DFT results

tetragonal Ge2SiN4 (#122), neutral Ge_Si center, 28-site supercell
functional: HSE06@PBE
computed largest spacing between adjacent energy levels near the Fermi level: 4.060 eV
computed gap between the highest occupied and lowest unoccupied levels: 4.060 eV

In2Ga2AlP5 (Cm), neutral P-on-Ga antisite (site 1 of 2), 30-atom cell, from the pure elements
functional: PET-OMat-S+D3(BJ) (machine-learned potential)
formation energy: 2.36 eV

cubic Li2S(110) surface, 10.1 Å thick
functional: BLYP
ionisation energy: 5.20 eV

trigonal CdZn3O4 (#156)
functional: DFT-PBE
cell volume per atom: 13.4 Å3/atom

LiRuGa2, film with its surfaces parallel to the (110) planes, ca. 11 Å thick, outermost gallium exchanged for silicon
functional: DFT-PBEsol
average DOS within approximately ±0.2 eV of the Fermi level: 0.432 states/eV per atom

rhombohedral TiAl2GaO6 (#146)
functional: DFT-r2SCAN
remark: doubtful: it includes the strain energy of another functional's geometry
alloy formation enthalpy from the R3 parent compounds TiAl3O6 and TiGa3O6: 7.535 meV per atom

tetragonal GdCuAs2(100) surface (#129), 5.9 Å thick
functional: MACE-MPA-0 (machine-learned potential)
surface energy σ: 1.04 J/m²

monoclinic HfTi2VO8 (#3), Sb_Hf center, on 1 of 4 sublattice sites
functional: DFT-PBEsol
M_tot per cell: 5 μ_B
maximum atom-resolved spin moment: 0.850 μ_B

monoclinic W2S3Se (#6), free-standing 2D crystal, layer number N = 1
functional: PBE+D3(BJ)
remark: doubtful
ionisation energy: 5.28 eV

WSSe, sheet
functional: DFT-PBE
remark: doubtful
ionisation energy: 5.06 eV

monoclinic Pb6Zn2S3Se5 (#6), neutral Se_S center (next to 3 Zn), 32-site supercell
functional: DFT-r2SCAN
computed largest spacing between adjacent energy levels near the Fermi level: 1.003 eV
computed gap between the highest occupied and lowest unoccupied levels: 1.003 eV

In3GaAl4P6As2 (Cm)
functional: DFT-PBE
formation energy: -0.41 eV atom⁻¹

C-type Lu2Si2O7(110) surface, 15.8 Å thick
functional: HSE06@PBE
ionisation energy: 8.04 eV

roquesite (CuInS2), (110)-oriented surface, 7.9 Å thick
functional: WC
E_vac − E_CBM: 4.39 eV
measured: CuInS2 (chalcopyrite, I-42d): electron affinity 4.04 eV

monoclinic NbVW2 (#10)
functional: DFT-PBEsol
average DOS within approximately ±0.4 eV of the Fermi level: 0.785 states/eV per atom

tetragonal AlNi (#123)
functional: EAM (force field)
remark: doubtful: the cell and its end members may not have kept one structure
mixing enthalpy (reference states: Ni and Al, both in space group Fm-3m): -605.9 meV per atom

SnGe2SeTe2 (P3m1)
functional: PW91
electron effective mass: 0.29 m₀

rhombohedral Ca2ZrHfO6 (#160)
functional: MACE-MPA-0 (machine-learned potential)
formation energy: -3.37 eV atom⁻¹

rhombohedral CaHfS3 (#155)
functional: DFT-PBE
G_VRH: 27.54 GPa
polycrystalline Young's modulus (Hill): 72.90 GPa
elastic tensor component C11: 100.9 GPa
elastic tensor component C12: 55.50 GPa
elastic tensor component C13: 49.99 GPa
elastic tensor component C33: 106.6 GPa

MgZnO2 (Pmc21)
functional: DFT-PBE
unit-cell parameter a: 3.305 Å
lattice parameter b: 5.677 Å
c lattice constant: 5.233 Å
mass density: 4.116 g/cm3
mean NN distance: 1.988 Å
mean interatomic distance between magnesium and its 4 nearest neighbouring atoms: 1.987 Å

trigonal Sc3InAl2N6 (#156), neutral Vac_N center (site 4 of 6), 48 atoms per supercell, pure elements as reference
functional: DFT-PBEsol
formation energy: 1.79 eV

wurtzite CdS
functional: PW91
computed minimum vertical band gap: 1.053 eV
measured: band gap 2.42 eV (hexagonal)

orthorhombic Nb2WCN2(010) surface (#38), 8.9 Å thick
functional: DFT-PBE
average DOS within approximately ±0.2 eV of the Fermi level: 0.506 states/eV per atom

cubic LiRhAl2 (#225), neutral Al_Rh center, 32-site supercell
functional: DFT-r2SCAN
average DOS within approximately ±0.4 eV of the Fermi level: 0.295 states/eV per atom